Simulation summary

According to r2SCAN+rVV10, a C atom (in a molecule with no bond to the surface; bonded to 4 C; C-C 1.53 to 1.54 Å) of intact adsorbed 2,2,6,6-tetramethyl-3,5-heptanedione (enol) on hydroxylated α-Al₂O₃ (0001) facet with bridge-bonded OH at a surface concentration of 15.3/nm² (adsorbed at a surface density of 0.73 × 10¹⁴ per cm²) has a z − z(top heavy atom of the adsorbate-free surface) of 3.8 Å.